DFT results

Task: estimate the DFT-r2SCAN result for Ga$_{5}$AuSc$_{6}$ [Cmmm, #65].
Answer: computed band gap 0.00 eV

Task: estimate the DFT-r2SCAN result for GaPtHf [P-62m, #189].
Answer: computed band gap 0.00 eV

Task: estimate the DFT-r2SCAN result for Ba2LaAg2TaO8 [P4/mmm].
Answer: elastic constant (C11) 303 GPa, elastic constant (C12) 99.4 GPa, elastic constant (C13) 60.9 GPa, elastic constant (C33) 139 GPa, elastic constant (C44) 33.1 GPa and elastic constant (C66) 72.4 GPa

Task: estimate the DFT-HSE06 result for SrRb$_{2}$As$_{2}$O$_{7}$ [C2/c, #15].
Answer: computed least direct gap 5.58 eV and computed band gap with spin-orbit coupling 5.58 eV

Task: estimate the r²SCAN+rVV10 result for C$_{6}$H$_{8}$Cl$_{2}$N$_{4}$S$_{2}$ [P2$_{1}$/c, #14].
Answer: gap slope with pressure -81.7 meV/GPa, computed gap slope with log volume 1.33 eV, computed least direct gap slope with log volume 1.57 eV and hydrostatic bulk modulus 16.3 GPa

Task: estimate the r²SCAN+rVV10 result for C$_{15}$H$_{6}$CuN$_{7}$S [Pmn2$_{1}$, #31].
Answer: gap slope with pressure -47.0 meV/GPa, computed gap slope with log volume 0.76 eV, computed least direct gap slope with log volume 0.72 eV and hydrostatic bulk modulus 16.2 GPa

Task: estimate the DFT-r2SCAN result for Al$_{2}$Ag$_{8}$Mg [C2/m, #12].
Answer: reflectance (450 nm) 64 %, reflectance (550 nm) 66 %, reflectance (633 nm) 77 % and reflectance (650 nm) 79 %

Q: What does DFT-r2SCAN give for Al$_{2}$Mg$_{2}$La [I4/mmm, #139]?
A: The interband ε2 (0.5 eV) is 30, the interband ε2 (0.75 eV) is 35, the interband ε2 (1 eV) is 40, the interband ε2 (1.25 eV) is 38, the interband ε2 (1.5 eV) is 26 and the interband ε2 (2 eV) is 22.

Task: estimate the r²SCAN+rVV10 result for Gd$_{2}$Cs$_{3}$Cl$_{9}$ [R-3c, #167].
Answer: Neel temperature 0.15 K, mean field temperature 3.1 K, Curie Weiss temperature -3.1 K, magnon bandwidth 0.083 meV, fastest magnon speed 0.042 km/s and slowest magnon speed 0.02 km/s

Task: estimate the DFT-HSE06 result for K4TeO5 [I4].
Answer: computed least direct gap 3.55 eV, computed band gap with spin-orbit coupling 3.50 eV and computed least direct gap with spin-orbit coupling 3.55 eV

Task: estimate the r²SCAN+U+rVV10 shifted to the HSE06 gap result for TiIn$_{2}$KCl$_{6}$ [P-1, #2].
Answer: refractive index at long wavelengths 1.93, electronic permittivity 3.72, refractive index at 589 nm 2.00, birefringence at long wavelengths 0.053, birefringence at 589 nm 0.065 and onset of direct absorption at 1 per μm 2.63 eV

Q: What does DFT-r2SCAN give for ReSrBa$_{2}$O$_{6}$ [R-3, #148]?
A: The field gradient Vzz (Ba) is 2.86 ×10²¹ V/m², the field gradient's asymmetry (Ba) is 0.09, the quadrupole coupling size (Ba) is 16.3 MHz, the highest NQR line (Ba) is 8.16 MHz, the field gradient Vzz (Sr) is 2.66 ×10²¹ V/m² and the field gradient's asymmetry (Sr) is 0.03.

Task: estimate the DFT-r2SCAN result for PtMnSc$_{2}$C [P4/mmm, #123].
Answer: elastic constant (C11) 275 GPa, elastic constant (C12) 55.8 GPa, elastic constant (C13) 60.6 GPa, elastic constant (C33) 295 GPa, elastic constant (C44) 65.5 GPa and elastic constant (C66) 69.2 GPa

Task: estimate the DFT-r2SCAN result for Al$_{4}$ZnPt$_{3}$Ca$_{2}$ [P-4m2, #115].
Answer: shear modulus 26.5 GPa, Young's modulus 73.1 GPa, Poisson ratio 0.38, density 7.43 g/cm³, hydrostatic bulk modulus 99.7 GPa and universal anisotropy index 0.31

Q: What does DFT-r2SCAN give for YScCTe [P-6m2]?
A: The resistivity times mean free path along worst axis is 208 ×10⁻¹⁶ Ω m².

Q: What does r²SCAN+rVV10 give for CsGdZnPo3 [Cmcm]?
A: The electrons per atom (filled shells, Zn 3d) is 10, the band centre from the valence band top (filled shells, Zn 3d) is -7.10 eV, the electrons per atom (filled shells, Po 6p) is 4.8 and the band centre from the valence band top (filled shells, Po 6p) is -1.91 eV.

Q: What does DFT-r2SCAN give for Ga$_{4}$Pd$_{3}$Ni [R3, #146]?
A: The resistivity times mean free path along worst axis is 17.6 ×10⁻¹⁶ Ω m².

Task: estimate the DFT-r2SCAN result for Ga$_{3}$Sr$_{2}$Ba$_{2}$ [C2/m, #12].
Answer: mean Bader charge (Ba) 0.99 e, mean Bader charge (Sr) 1.19 e and mean Bader charge (Ga) -1.46 e

Task: estimate the r²SCAN+rVV10 result for ThCuKSe$_{2}$S [Cmcm, #63].
Answer: energy above hull 0.0 meV/atom, cohesive energy 4.90 eV/atom, density 5.62 g/cm³ and formation energy with spin-orbit coupling -1.582 eV/atom

Q: What does DFT-r2SCAN give for Au$_{5}$Sc [Cmmm, #65]?
A: The interband ε2 (3 eV) is 19 and the interband ε2 (5 eV) is 7.2.

Q: What does r²SCAN+rVV10 give for C$_{27}$H$_{29}$NO$_{6}$S [P1, #1]?
A: The volume is 9.0 Å³ per atom.

Task: estimate the r²SCAN+rVV10 shifted to the HSE06 gap result for Na2HoYSe4 [P2/m].
Answer: refractive index at 589 nm (perpendicular to the ab plane) 2.40, refractive index at 589 nm (along b) 2.57 and refractive index at 589 nm (along a) 2.57

Task: estimate the r²SCAN+rVV10 result for C$_{34}$H$_{22}$F$_{4}$ [P-1, #2].
Answer: electron mass (at 17° from c) 0.93 m_e, electron mass (at 25° from [1−10]) 1.4 m_e and electron mass (at 4° from [110]) 7.0 m_e

Task: estimate the DFT-r2SCAN result for Ag$_{4}$MgY [C2/m, #12].
Answer: absorption of a small sphere in water (400 to 700 nm) 24 μm²/μm³ and absorption of a small sphere in water (700 to 1350 nm) 5.8 μm²/μm³